Calculated properties

SiH2N(C(CH3)(NCH(CH3)2))(CH(CH3)2) on a CoSi2(110) surface with Co and Si atoms in its terminating layer
functional: rev-vdW-DF2
closest N(ads)–Si(surf) contact: 1.93 Å
closest N(ads)–Co(surf) contact: 2.12 Å
closest Si(ads)–Co(surf) contact: 2.23 Å
shortest bond between an Si atom of the adsorbate and an Si atom of the surface: 2.90 Å
largest C-C bond length inside the adsorbate: 1.53 Å
longest C–N bond in the adsorbed species: 1.52 Å